Computed values

compound, space group, theory, result
CaRh2In2, P4/mbm, r²SCAN, principal component of the electric field gradient at the calcium site 6.85 ×10²¹ V/m²; ηQ(Ca) 0.00; unsigned quadrupole coupling constant (QCC) of Ca 6.76 MHz; highest Ca NQR frequency 1.45 MHz; principal component of the electric field gradient at the rhodium site 3.86 ×10²¹ V/m²; ηQ(Rh) 0.37
Al3RhTi12, P4/mmm, r²SCAN, principal component of the electric field gradient at the rhodium site -3.47 ×10²¹ V/m²; ηQ(Rh) 0.00
K3Bi2(PO4)3, C2/c, r²SCAN, principal component of the electric field gradient at the bismuth site -17.0 ×10²¹ V/m²; ηQ(Bi) 0.47; unsigned quadrupole coupling constant (QCC) of Bi 174 MHz; highest Bi NQR frequency 28.5 MHz
C14 Al2Hf, P6_3/mmc, r²SCAN, principal component of the electric field gradient at the hafnium site -2.82 ×10²¹ V/m²; ηQ(Hf) 0.00; unsigned quadrupole coupling constant (QCC) of Hf 230 MHz; highest Hf NQR frequency 49.3 MHz
Mn2BiKCl8, P-1, r2SCAN+U+rVV10, principal component of the electric field gradient at the potassium site -1.55 ×10²¹ V/m²; ηQ(K) 0.67; unsigned quadrupole coupling constant (QCC) of K 2.26 MHz; highest K NQR frequency 1.21 MHz; principal component of the electric field gradient at the bismuth site -4.23 ×10²¹ V/m²; ηQ(Bi) 0.57
C10H10CuN4O6, P21/c, r2SCAN+rVV10, principal component of the electric field gradient at the copper site -13.8 ×10²¹ V/m²; ηQ(Cu) 0.18; unsigned quadrupole coupling constant (QCC) of Cu 73.3 MHz; highest Cu NQR frequency 36.8 MHz
ZnAgBaSb2, I-4m2, r2SCAN+rVV10, principal component of the electric field gradient at the zinc site 0.21 ×10²¹ V/m²; ηQ(Zn) 0.00; unsigned quadrupole coupling constant (QCC) of Zn 0.606 MHz; highest Zn NQR frequency 0.182 MHz; principal component of the electric field gradient at the antimony site 15.6 ×10²¹ V/m²; ηQ(Sb) 0.56
HfF4, P2_1/c, r²SCAN, principal component of the electric field gradient at the hafnium site -5.64 ×10²¹ V/m²; ηQ(Hf) 0.98; unsigned quadrupole coupling constant (QCC) of Hf 460 MHz; highest Hf NQR frequency 88.3 MHz
Pd8Ta, I4/mmm, r²SCAN, principal component of the electric field gradient at the tantalum site -1.68 ×10²¹ V/m²; ηQ(Ta) 0.00; unsigned quadrupole coupling constant (QCC) of Ta 129 MHz; highest Ta NQR frequency 27.5 MHz
ordered Sr0.5Ca0.5RhSi, P4mm, r²SCAN, principal component of the electric field gradient at the strontium site -4.35 ×10²¹ V/m²; ηQ(Sr) 0.00; unsigned quadrupole coupling constant (QCC) of Sr 32.1 MHz; highest Sr NQR frequency 5.35 MHz; principal component of the electric field gradient at the calcium site -1.01 ×10²¹ V/m²; ηQ(Ca) 0.00
SeBr2Cl3F6, C2/m, r2SCAN+rVV10, principal component of the electric field gradient at the selenium site 0.21 ×10²¹ V/m²; ηQ(Se) 0.68; principal component of the electric field gradient at the bromine site -75.6 ×10²¹ V/m²; ηQ(Br) 0.32; unsigned quadrupole coupling constant (QCC) of Br 564 MHz; highest Br NQR frequency 287 MHz
HfVB4, Immm, r²SCAN, principal component of the electric field gradient at the hafnium site 6.78 ×10²¹ V/m²; ηQ(Hf) 0.15; unsigned quadrupole coupling constant (QCC) of Hf 553 MHz; highest Hf NQR frequency 118 MHz; principal component of the electric field gradient at the vanadium site -2.11 ×10²¹ V/m²; ηQ(V) 0.71
Sr2NiIrO6, P21/c, r2SCAN+U, principal component of the electric field gradient at the strontium site 3.49 ×10²¹ V/m²; ηQ(Sr) 0.98; unsigned quadrupole coupling constant (QCC) of Sr 25.8 MHz; highest Sr NQR frequency 3.94 MHz; principal component of the electric field gradient at the nickel site 0.183 ×10²¹ V/m²; ηQ(Ni) 0.77
Pd4MnLa2As3, P-4m2, r²SCAN, principal component of the electric field gradient at the lanthanum site -4.26 ×10²¹ V/m²; ηQ(La) 0.85; unsigned quadrupole coupling constant (QCC) of La 21.2 MHz; highest La NQR frequency 4.20 MHz; principal component of the electric field gradient at the manganese site 1.38 ×10²¹ V/m²; ηQ(Mn) 0.00
GaFe14Mn, Cmmm, r²SCAN, principal component of the electric field gradient at the manganese site 3.05 ×10²¹ V/m²; ηQ(Mn) 0.40; unsigned quadrupole coupling constant (QCC) of Mn 24.3 MHz; highest Mn NQR frequency 7.07 MHz; principal component of the electric field gradient at the gallium site 1.02 ×10²¹ V/m²; ηQ(Ga) 0.33
TlSc2P, R-3m, r²SCAN, principal component of the electric field gradient at the phosphorus site 0.48 ×10²¹ V/m²; ηQ(P) 0.00
HfAg3S4, P-43m, r2SCAN+rVV10, principal component of the electric field gradient at the silver site -3.61 ×10²¹ V/m²; ηQ(Ag) 0.00; principal component of the electric field gradient at the hafnium site 0.00 ×10²¹ V/m²; principal component of the electric field gradient at the sulfur site -9.05 ×10²¹ V/m²; ηQ(S) 0.00; unsigned quadrupole coupling constant (QCC) of S 15.2 MHz
AlZn2Pt2RhZr3, Amm2, r²SCAN, principal component of the electric field gradient at the rhodium site 6.31 ×10²¹ V/m²; ηQ(Rh) 0.25; principal component of the electric field gradient at the zinc site 1.54 ×10²¹ V/m²; ηQ(Zn) 0.11; unsigned quadrupole coupling constant (QCC) of Zn 4.54 MHz; highest Zn NQR frequency 1.36 MHz
Ta2CTeS, P3m1, r2SCAN+rVV10, principal component of the electric field gradient at the carbon site 0.04 ×10²¹ V/m²; ηQ(C) 0.00; principal component of the electric field gradient at the tellurium site -15.9 ×10²¹ V/m²; ηQ(Te) 0.00; principal component of the electric field gradient at the sulfur site -1.81 ×10²¹ V/m²; ηQ(S) 0.00
ZnAl3, Pm-3m, r²SCAN, principal component of the electric field gradient at the zinc site 0.00 ×10²¹ V/m²; principal component of the electric field gradient at the aluminum site -0.60 ×10²¹ V/m²; ηQ(Al) 0.00; unsigned quadrupole coupling constant (QCC) of Al 2.13 MHz; highest Al NQR frequency 0.638 MHz
Cu2MnTi3P6O24, P1, r2SCAN+U, principal component of the electric field gradient at the manganese site -7.82 ×10²¹ V/m²; ηQ(Mn) 0.51; unsigned quadrupole coupling constant (QCC) of Mn 62.4 MHz; highest Mn NQR frequency 17.9 MHz
CrInO4, Cmcm, r2SCAN+U, principal component of the electric field gradient at the indium site 5.03 ×10²¹ V/m²; ηQ(In) 0.50; unsigned quadrupole coupling constant (QCC) of In 93.9 MHz; highest In NQR frequency 15.3 MHz; principal component of the electric field gradient at the chromium site -7.02 ×10²¹ V/m²; ηQ(Cr) 0.18
Pt4Y3Ca2, P2_1/c, r²SCAN, principal component of the electric field gradient at the calcium site 0.95 ×10²¹ V/m²; ηQ(Ca) 0.65; unsigned quadrupole coupling constant (QCC) of Ca 0.939 MHz; highest Ca NQR frequency 0.192 MHz
BiSr3LiO6, C2/c, r²SCAN, principal component of the electric field gradient at the lithium site 0.099 ×10²¹ V/m²; ηQ(Li) 0.54; unsigned quadrupole coupling constant (QCC) of Li 0.096 MHz; highest Li NQR frequency 0.050 MHz; principal component of the electric field gradient at the bismuth site 1.75 ×10²¹ V/m²; ηQ(Bi) 0.53
AlNaFr2F6, R-3m, r²SCAN, principal component of the electric field gradient at the sodium site -0.22 ×10²¹ V/m²; ηQ(Na) 0.00; unsigned quadrupole coupling constant (QCC) of Na 0.548 MHz; highest Na NQR frequency 0.274 MHz
ordered Cs0.5Rb0.5Cl3, P2/m, r2SCAN+rVV10, principal component of the electric field gradient at the cesium site 4.77 ×10²¹ V/m²; ηQ(Cs) 0.02; unsigned quadrupole coupling constant (QCC) of Cs 0.396 MHz; highest Cs NQR frequency 0.085 MHz; principal component of the electric field gradient at the rubidium site 2.74 ×10²¹ V/m²; ηQ(Rb) 0.06
Na2Li3FeO4, Pnnm, r2SCAN+U, principal component of the electric field gradient at the iron site 3.40 ×10²¹ V/m²; ηQ(Fe) 0.98
Mg30CuCaO32, P4/mmm, r2SCAN+U, principal component of the electric field gradient at the calcium site 2.33 ×10²¹ V/m²; ηQ(Ca) 0.00; unsigned quadrupole coupling constant (QCC) of Ca 2.30 MHz; highest Ca NQR frequency 0.493 MHz; principal component of the electric field gradient at the copper site 22.2 ×10²¹ V/m²; ηQ(Cu) 0.00
PtFr2I6, Fm-3m, r2SCAN+rVV10, principal component of the electric field gradient at the francium site 0.00 ×10²¹ V/m²; principal component of the electric field gradient at the platinum site 0.00 ×10²¹ V/m²; principal component of the electric field gradient at the iodine site 82.6 ×10²¹ V/m²; ηQ(I) 0.00; unsigned quadrupole coupling constant (QCC) of I 1375 MHz; highest I NQR frequency 412 MHz
Sr3YIrO6, R-3c, r²SCAN, principal component of the electric field gradient at the strontium site 4.02 ×10²¹ V/m²; ηQ(Sr) 0.40; unsigned quadrupole coupling constant (QCC) of Sr 29.6 MHz; highest Sr NQR frequency 4.87 MHz; principal component of the electric field gradient at the yttrium site -15.9 ×10²¹ V/m²; ηQ(Y) 0.00
SnAuBaNaS4, I-4, r2SCAN+rVV10, principal component of the electric field gradient at the sodium site 1.71 ×10²¹ V/m²; ηQ(Na) 0.00; unsigned quadrupole coupling constant (QCC) of Na 4.31 MHz; highest Na NQR frequency 2.15 MHz; principal component of the electric field gradient at the barium site -2.68 ×10²¹ V/m²; ηQ(Ba) 0.00
NaCr2ThO8, I-4m2, r2SCAN+U, principal component of the electric field gradient at the sodium site 0.33 ×10²¹ V/m²; ηQ(Na) 0.00; unsigned quadrupole coupling constant (QCC) of Na 0.827 MHz; highest Na NQR frequency 0.413 MHz; principal component of the electric field gradient at the thorium site 29.5 ×10²¹ V/m²; ηQ(Th) 0.00